crystal & symmetry & system & theory & remark & result & experimental value \\
\hline
ilmenite-type zinc tin trioxide & R-3, #148 & - & WC & without LO-TO splitting & highest-frequency Γ mode without LO–TO splitting 604 1/cm & - \\
ordered CdS0.5Se0.5 & P-4m2, #115 & +3% (110) biaxial strain & evGW@r2SCAN & - & calculated smallest direct gap 1.663 eV & - \\
Rb3BrI2 & P-3m1 & - & N12 & - & single-crystal elastic constant C13 7.37 GPa; single-crystal elastic constant C33 14.40 GPa; single-crystal elastic constant C44 7.71 GPa; Poisson's ratio (Hill) 0.268; longitudinal wave velocity of the polycrystalline aggregate 2.221 km s⁻¹; polycrystalline transverse sound velocity 1.251 km s⁻¹ & - \\
Ga7PSb6 & I-4m2, #119 & - & DFT (r2SCAN) & - & formation energy from the elements -0.24 eV/atom & - \\
BaCd2P2 & P-3m1, #164 & - & DFT-PBEsol & doubtful & mean electronic dielectric constant ε_∞ 13.27; n_∞ (orientational average) 3.643 & - \\
rock salt beryllium monosulfide & - & - & DFT-PBEsol & - & E − E_WZ 487.7 meV atom⁻¹ & - \\
manganous oxide (MnO) & Cmc21, #36 & - & DFT-PBEsol & - & maximum zone-centre phonon frequency ω_max of the modelled cell 496.8 1/cm & - \\
Pt3CuAl2 & P3m1, #156 & - & PET-OMat-S (machine-learned potential) & - & single-crystal elastic constant C44 15.02 GPa; Poisson's ratio (Hill) 0.429; longitudinal wave velocity of the polycrystalline aggregate 3.794 km s⁻¹; polycrystalline transverse sound velocity 1.335 km s⁻¹; Debye characteristic temperature from elastic data 183.3 K & - \\
ordered AlP0.875As0.125 & F-43m, #216 & - & DFT-PBEsol & - & softest optical mode frequency at q = 0 (negative if unstable) 86.26 1/cm; Δn (n_e − n_o) 0.000 & - \\
hcp titanium & - & - & DFT (r2SCAN) & - & B_0 117 GPa & bulk modulus 105.1 GPa (α (hcp)) \\
La4CoIr3Ge4 & I-42m, #121 & - & DFT (r2SCAN) & - & mean density of states in a window of roughly ±0.4 eV centred on E_F 0.474 states/eV per atom; electron spin polarization in an energy window around E_F 9.44 %; maximum zone-centre phonon frequency ω_max of the modelled cell 227.9 1/cm; max. atomic spin moment m_s 1.285 μB; alloy formation enthalpy from the P4/nmm parent compounds LaCoGe and LaIrGe -4.710 meV atom⁻¹ & - \\
PbZn2SeTe2 & Cm, #8 & in the PbCd2SeTe2 lattice & DFT (r2SCAN) & without LO-TO splitting & highest-frequency Γ mode without LO–TO splitting 186 1/cm & - \\
rhombohedral potassium metaniobate & - & -2% (0001) biaxial strain & hybrid DFT (HSE06) & - & calculated smallest direct gap 4.315 eV & - \\
Rh2PtCu3 & Amm2, #38 & strained +2.25% in shear between [100] and [010] & DFT (r2SCAN) & without LO-TO splitting & highest-frequency Γ mode without LO–TO splitting 237 1/cm & - \\
VPt & P4/mmm, #123 & +1% (001) biaxial strain & DFT-PBEsol & - & mean density of states in a window of roughly ±0.2 eV centred on E_F 0.727 states/eV per atom; mean carrier speed at the Fermi energy 4.325 10⁵ m/s; E_strained − E_unstrained 4.838 meV atom⁻¹; mean in-plane stress (negative in compression) 5.248 GPa & - \\
NaAlAsH & P63mc, #186 & pressure: 6 GPa & DFT-PBEsol & - & static dielectric constant κ 9.8 & - \\
K2TlPO4 & Imm2, #44 & - & r2SCAN+D3(BJ)-ATM & without LO-TO splitting & highest-frequency Γ mode without LO–TO splitting 1022 1/cm & - \\
Zr2PdSi2 & P4/mbm, #127 & - & PET-OMat-S (machine-learned potential) & - & mean atomic volume 17.1 Å³/atom & - \\
GaIn4As3N2 & Imm2, #44 & - & hybrid DFT (HSE06) & - & formation energy from the elements -0.10 eV/atom & - \\
HfZrZnIn & P4mm & on the lattice of HfTiZnIn & DFT (r2SCAN) & - & calculated band gap 0.00 eV & - \\
Pb3Sn2SeTe4 & I4mm, #107 & ε_[100] = +2.4%, uniaxial & PET-OMAD-S (machine-learned potential) & - & softest optical mode frequency at q = 0 (negative if unstable) -35.96 1/cm & - \\
silver sesquioxide (Ag2O3) & Fdd2, #43 & +3% axial strain along [001] at fixed cross-section & SevenNet-l3i5+D3(BJ) (machine-learned potential) & without LO-TO splitting & highest-frequency Γ mode without LO–TO splitting 507 1/cm & - \\
LiAgHgSiSe3Te & P1, #1 & - & evGW0@PBEsol & - & calculated smallest direct gap 1.441 eV & - \\
V2PtSi2 & Immm, #71 & - & DFT-PBEsol & - & formation energy from the elements -0.53 eV/atom & - \\